compound  space group  case  theory  volume [Å³/atom]
RbCuGeF6  P312  -  PBEsol+D3(BJ)  16.4
Ta2Nb4As3Bi3  Cm  +1.5% biaxial strain in the (100) plane  DFT (PBEsol)  20.0